Calculated properties

When a single Al atom adsorbed on the Ir(111) surface at a biaxial tensile strain of 3% is calculated with r2SCAN+rVV10 (remark: the program warned about an electronic state), the distance to the nearest Ir atom (at its lowest site) is 2.42 Å, the height above the clean surface's outermost atom (at its lowest site) is 1.70 Å, the Bader charge (at its lowest site) is 1.54 e, the magnitude of its Hirshfeld spin moment (at its lowest site) is 0.00 μB and the energy in the hcp hollow less that in the fcc hollow is -0.245 eV.